DFT results

Calculations on a struck Al lattice atom in AlAs (F-43m) (T = 0 K, 144 atoms, CN = 4 (As), initial velocity along [-1 0.15 0.55], 46° off the PKA→bonded neighbor vector, impact parameter b = 1.1 Å to As 4.6 Å ahead) with r2SCAN molecular dynamics yield a peak kinetic energy of any non-PKA atom (20.6 eV recoil) of 4.6 eV, a peak kinetic energy of any non-PKA atom (24.8 eV recoil) of 7.1 eV, a peak kinetic energy of any non-PKA atom (27.1 eV recoil) of 8.5 eV and a peak kinetic energy of any non-PKA atom (29.7 eV recoil) of 10.2 eV.